Calculated properties

When fluorite-type CoSi2 is calculated with PBE, the compression modulus is 179 GPa. Experiment gives CoSi2 (Fm-3m) a bulk modulus of 158 GPa (298 K, 660 A film on Si(100), from fitted C11 and C12, Brillouin scattering).

We ran PBEsol on Pt2AgIn (space group P4/mmm, No. 123) and found that its compression modulus is 186 GPa.